Computed values

compound  symmetry  system  method  result
orthorhombic Ir8Ag5Rh intermetallic  Amm2  -  DFT (LDA)  density of states within about 0.4 eV of the Fermi level 0.921 states/eV per atom
hexagonal La3NiAl5 intermetallic  P-62m  Sn_Al defect (6-fold site), 6.67% Sn doping  hybrid DFT (HSE06)  density of states within about 0.4 eV of the Fermi level 0.412 states/eV per atom
cubic TaIrCu4 intermetallic  F-43m  -  WC  density of states within about 0.4 eV of the Fermi level 0.373 states/eV per atom
Nb2VWC3  R3m  -  DFT-PBEsol  density of states within about 0.4 eV of the Fermi level 0.410 states/eV per atom
TaHf2S4Se2  Cm  -  rVV10  density of states within about 0.4 eV of the Fermi level 0.489 states/eV per atom
monoclinic Zr8C3N2  C2/m  -  DFT (LDA)  density of states within about 0.4 eV of the Fermi level 0.415 states/eV per atom
cubic europium platinum silicide EuPtSi  P213  v_Pt (q = 0) defect, simulation box of 24 atoms  DFT (r2SCAN)  density of states within about 0.4 eV of the Fermi level 2.162 states/eV per atom; spin polarisation near the Fermi level 87.74 %; net spin moment of the cell 55.76 μB; largest spin moment on one atom 6.860 μB
tetragonal Co9B2Ge4  I-42m  -  r2SCAN+rVV10  density of states within about 0.4 eV of the Fermi level 0.591 states/eV per atom; spin polarisation near the Fermi level -30.43 %; largest spin moment on one atom 0.952 μB